DFT results

complex of one oxygen vacancy and 2 fluorine atoms near the a-HfO2/a-SiO2 interface (2.0 Å from interface 1 on the amorphous HfO2 side) was studied in HISS (remark: one site in one model; involves a charge at which the stack's own anions bond to each other; the same calculation in HSE06 missed its lab check), where its Et − Ev (+2/0), a-HfO2 equals 1.57 eV.

defect complex of an oxygen vacancy and an added hydrogen atom near the a-HfO2/a-Al2O3 heterointerface (5.0 Å from interface 1 on the amorphous Al2O3 side) was studied in TASK (remark: one site in one model; the same calculation in HSE06 missed its lab check), where its Et − Ev (+1/-1), a-HfO2 equals 4.32 eV.